Simulation summary

| Formula | Space group | System | Theory | Remark | Result |
|---|---|---|---|---|---|
| TiMoC | P3m1 | B substituting for C, 1 in 9 | vdW-DF | - | near-Fermi-level density of states (DOS, window half-width ≈ 0.4 eV) 0.650 states/eV per atom |
| trigonal C3 Ge2 Si4 Sn1 | P3m1 | neutral carbon vacancy (site 2 of 3), supercell size: 30 atoms | DFT (PBE) | - | near-Fermi-level density of states (DOS, window half-width ≈ 0.4 eV) 0.208 states/eV per atom |
| trigonal S2 Se2 Ta1 W1 | P3m1 | neutral antisite tungsten on the selenium sublattice (next to 3 W), supercell size: 24 atoms | rVV10 | - | near-Fermi-level density of states (DOS, window half-width ≈ 0.4 eV) 0.513 states/eV per atom |
| orthorhombic Co1 Ni2 Si2 Ti1 | Pmc21 | - | DFT-LDA | - | near-Fermi-level density of states (DOS, window half-width ≈ 0.4 eV) 0.783 states/eV per atom; Voigt–Reuss–Hill shear modulus 57.75 GPa; E_VRH 158.5 GPa |
| hexagonal C2 Si1 W1 | P63mc | - | rSCAN | - | near-Fermi-level density of states (DOS, window half-width ≈ 0.4 eV) 0.361 states/eV per atom |
| hexagonal C1 Ta1 Zr2 | P63/mmc | oxygen on the carbon site, 25% O-doped | DFT (PBEsol) | - | near-Fermi-level density of states (DOS, window half-width ≈ 0.4 eV) 0.812 states/eV per atom |
| trigonal C1 Hf2 N2 Zr1 | P-3m1 | - | r2SCAN meta-GGA | - | near-Fermi-level density of states (DOS, window half-width ≈ 0.4 eV) 0.272 states/eV per atom |
| monoclinic Pd1 Pt1 Se2 Te2 | Pm | neutral antisite tellurium on the palladium sublattice, supercell size: 24 atoms | DFT-LDA | - | near-Fermi-level density of states (DOS, window half-width ≈ 0.4 eV) 0.405 states/eV per atom |
| orthorhombic Ru2 Sc1 Si2 Ta1 | Pmn21 | - | PW91 | - | near-Fermi-level density of states (DOS, window half-width ≈ 0.4 eV) 0.521 states/eV per atom |
| cubic Li15 Si4 | I-43d | neutral lithium vacancy (13-fold site), supercell size: 38 atoms | DFT (PBE) | doubtful | near-Fermi-level density of states (DOS, window half-width ≈ 0.4 eV) 0.296 states/eV per atom |
| hexagonal Ge3 Pb1 | P63mc | indium on the lead site, 1 out of 8 | DFT (PBEsol) | doubtful | near-Fermi-level density of states (DOS, window half-width ≈ 0.4 eV) 0.171 states/eV per atom |
| face-centered cubic magnesium | - | - | vdW-DF2 | - | near-Fermi-level density of states (DOS, window half-width ≈ 0.4 eV) 0.459 states/eV per atom |
| trigonal Mo1 Ni1 P2 | P-3m1 | biaxially strained by +0.8% in the ordered crystal's own (0001) plane | DFT (PBEsol) | - | near-Fermi-level density of states (DOS, window half-width ≈ 0.4 eV) 0.326 states/eV per atom |
| TlSbPBr | R3m | - | DFT (PBEsol) | - | near-Fermi-level density of states (DOS, window half-width ≈ 0.4 eV) 0.139 states/eV per atom |
| AgSnSe2 | R-3m | Ti substituting for Sn, 25% Ti | PW91 | - | near-Fermi-level density of states (DOS, window half-width ≈ 0.4 eV) 0.304 states/eV per atom |
| hexagonal C1 Ge1 Si1 Sn1 | P63mc | neutral antisite silicon on the tin sublattice, supercell size: 32 atoms | r2SCAN meta-GGA | - | near-Fermi-level density of states (DOS, window half-width ≈ 0.4 eV) 0.067 states/eV per atom |
| L10 PdZn | P4/mmm | neutral H interstitial, 32-atom cell | SCAN | - | near-Fermi-level density of states (DOS, window half-width ≈ 0.4 eV) 0.225 states/eV per atom |
| trigonal Al1 As3 In1 Sc1 | P3m1 | carbon on the arsenic site (next to 3 In and 3 Sc), 16.7% C-doped | DFT (PBE) | - | near-Fermi-level density of states (DOS, window half-width ≈ 0.4 eV) 0.372 states/eV per atom |
| cubic Al16 Ir7 Ti6 | Fm-3m | - | DFT-LDA | doubtful | near-Fermi-level density of states (DOS, window half-width ≈ 0.4 eV) 0.471 states/eV per atom |
| monoclinic S1 Se5 Sn2 Ti1 | Cm | bismuth on the tin site (next to 1 S and 5 Se), 1 out of 6 | r²SCAN+rVV10 | - | near-Fermi-level density of states (DOS, window half-width ≈ 0.4 eV) 0.225 states/eV per atom |
| cubic Laves phase HfZn2 | - | tantalum on the hafnium site, 6.25% Ta-doped | DFT (PBEsol) | - | near-Fermi-level density of states (DOS, window half-width ≈ 0.4 eV) 0.896 states/eV per atom |
| tetragonal Au1 Na2 | I4/mcm | tungsten on the sodium site, 1 out of 16 | r²SCAN+D3(BJ)-ATM | - | near-Fermi-level density of states (DOS, window half-width ≈ 0.4 eV) 0.354 states/eV per atom |
| monoclinic ordered NiGe0.25Si0.75 | Pm | - | DFT-LDA | - | near-Fermi-level density of states (DOS, window half-width ≈ 0.4 eV) 0.273 states/eV per atom |
| V2MoRu | Fm-3m | neutral Mo vacancy, 32-atom cell | DFT-LDA | - | near-Fermi-level density of states (DOS, window half-width ≈ 0.4 eV) 0.696 states/eV per atom |